HfTiCo2B6 (C2/m)
functional: GGA-PBEsol
atomic volume: 8.5 Å^3/atom

AsFCl₂ (Cm), at 4 GPa
functional: HSE06+BSE
refractive index n at 589 nm with electron-hole interaction: 2.348

HfZr3Ni2Ge2Si2 (Cm), at 10 GPa
functional: WC
calculated electronic band gap: 0.00 eV

lead cadmium tin telluride Pb₂CdSnTe₄ (Cccm)
functional: AM05
remark: doubtful: it includes the strain energy of another functional's geometry
total energy with respect to the I4/mmm-ordered phase: -12.45 meV per atom